First-principles data

Cs$_3$K$_3$Bi$_2$ (space group #156); r²SCAN; E$_f$: -0.51 eV atom⁻¹